Tb₃CuSnS₇ in P6₃, #173, sulfur vacancy (VS), 6c (0.08, 0.56, 0.26) by r2SCAN with HSE06 band edges (remark: further charges may be stable; 4f levels left out) -> transition level ε(+2/0) measured from the VBM 0.75 eV, transition level ε(+2/0) measured down from the CBM 1.81 eV
BaTi₅O₁₁ (barium pentatitanate) in P2₁/c, #14, nitrogen on the oxygen site (NO), 4e site (0.48, 0.24, 0.24) by HSE06 (remark: further charges may be stable) -> transition level ε(+3/+1) measured from the VBM 2.14 eV, transition level ε(+3/+1) measured down from the CBM 2.23 eV, transition level ε(+1/-1) measured from the VBM 2.25 eV, transition level ε(+1/-1) measured down from the CBM 2.12 eV